Formula & Symmetry & Case & Functional & γ_surf [J m-2] \\
\hline
PtLaSi₂(110) surface & Cmcm & outermost layer La, subsurface Si & r2SCAN & 1.33 \\
NH₄BPO₄F(210) surface & P2₁3 & outermost layer half a layer of F, subsurface HB₂O & r2SCAN & 0.46 \\